Formula & Space group & Method & Result \\
\hline
PdSe$_{2}$F & C222$_{1}$ & HSE06 hybrid DFT & DOS within ~0.2 eV of E$_{F}$ 0.334 states/eV per atom \\
Hf$_{2}$Ti$_{2}$AsSb & I4mm & HSE03 & DOS within ~0.4 eV of E$_{F}$ 0.478 states/eV per atom \\
Sc$_{2}$NiBi & Amm2 & r2SCAN meta-GGA & lowest zone-centre optic mode frequency (negative when imaginary) 75.95 cm-1 \\
Al$_{2}$Pd$_{3}$Zn & P4/mmm & r2SCAN+SOC & average volume per atom 14.1 Å³ per atom \\